tetragonal BaTe3 (space group P-42_1m), +2.4% [100] uniaxial strain, lateral dimensions fixed / GGA-PBEsol (remark: doubtful) / shortest bond length from Te to its first coordination sphere: 3.000 Å / largest Te–ligand distance in the first coordination shell: 3.076 Å
monoclinic TeSe5 (space group C2) / PBE+D3(BJ) / shortest bond length from Te to its first coordination sphere: 2.620 Å / largest Te–ligand distance in the first coordination shell: 2.640 Å
monoclinic Ge6SSe3Te2 (space group C2/m), P = 4.5 GPa / r²SCAN (remark: doubtful) / shortest bond length from Te to its first coordination sphere: 2.824 Å
monoclinic ordered GeS0.5Te0.5 (space group Cm) / r²SCAN / shortest bond length from Te to its first coordination sphere: 2.788 Å / largest Te–ligand distance in the first coordination shell: 3.325 Å